DFT results

Compound; Space group; Theory; r2SCAN electron mean free path at room temperature, including any spin-orbit correction [nm]; Electron-phonon resistivity ρe-ph at room temperature [μΩ-cm]
Zr3GaN; Cmcm; phonons alone in r²SCAN, at 300 K; 4.7; 33.34